Computed values

Task: estimate the r2SCAN+rVV10 result for monoclinic PaK2I2Br4 in C2/m.
Answer: Bader volume averaged over K sites 23.8 Å³, Bader volume averaged over Pa sites 21.1 Å³, Bader volume averaged over I sites 52.5 Å³ and Bader volume averaged over Br sites 41.6 Å³

Q: What does r2SCAN give for tetragonal Ga2IrSc5 in I4/mcm?
A: The Bader volume averaged over Sc sites is 12.9 Å³, the Bader volume averaged over Ir sites is 42.2 Å³ and the Bader volume averaged over Ga sites is 27.3 Å³.

Task: estimate the r2SCAN+rVV10 result for monoclinic PaZn2I8 in C2/m.
Answer: Bader volume averaged over Zn sites 15.1 Å³, Bader volume averaged over Pa sites 22.3 Å³ and Bader volume averaged over I sites 51.9 Å³

Q: What does r2SCAN give for cubic Rh6Zr2B in Fm-3m?
A: The Bader volume averaged over Zr sites is 12.2 Å³, the Bader volume averaged over Rh sites is 16.4 Å³ and the Bader volume averaged over B sites is 5.7 Å³.

Task: estimate the r2SCAN result for nordenskiöldine (CaSnB2O6).
Answer: Bader volume averaged over Ca sites 11.9 Å³, Bader volume averaged over Sn sites 9.6 Å³, Bader volume averaged over B sites 1.5 Å³ and Bader volume averaged over O sites 14.3 Å³

Task: estimate the r2SCAN result for tetragonal ZnPt2La2 in P4/mbm.
Answer: Bader volume averaged over La sites 21.4 Å³, Bader volume averaged over Pt sites 26.8 Å³ and Bader volume averaged over Zn sites 22.8 Å³

Q: What does r2SCAN give for V2CoNi in P4/mmm?
A: The Bader volume averaged over V sites is 10.0 Å³, the Bader volume averaged over Co sites is 13.1 Å³ and the Bader volume averaged over Ni sites is 13.2 Å³.

Task: estimate the r2SCAN result for monoclinic BaPdP2O8 in C2/m.
Answer: Bader volume averaged over Ba sites 24.9 Å³, Bader volume averaged over Pd sites 10.5 Å³, Bader volume averaged over P sites 2.9 Å³ and Bader volume averaged over O sites 14.8 Å³

Task: estimate the r2SCAN+rVV10 result for cubic La3CaN in Pm-3m.
Answer: Bader volume averaged over Ca sites 18.8 Å³, Bader volume averaged over La sites 36.9 Å³ and Bader volume averaged over N sites 16.7 Å³

Q: What does r2SCAN give for rhombohedral Ir4RhLa8 in R-3m?
A: The Bader volume averaged over La sites is 30.3 Å³, the Bader volume averaged over Rh sites is 31.9 Å³ and the Bader volume averaged over Ir sites is 33.8 Å³.

Q: What does r2SCAN give for monoclinic TiMn2Na3Se6 in C2/m?
A: The Bader volume averaged over Na sites is 9.4 Å³, the Bader volume averaged over Mn sites is 11.9 Å³, the Bader volume averaged over Ti sites is 9.9 Å³ and the Bader volume averaged over Se sites is 33.0 Å³.

Task: estimate the r2SCAN result for orthorhombic Fe2CaSiC in Cmcm.
Answer: Bader volume averaged over Ca sites 11.6 Å³, Bader volume averaged over Fe sites 12.7 Å³, Bader volume averaged over Si sites 16.9 Å³ and Bader volume averaged over C sites 13.8 Å³